Simulation summary

Crystal, Space group, Theory, Calculated smallest direct gap [eV]
GaAl2As3, I-4m2, HSE06@PBE, 1.975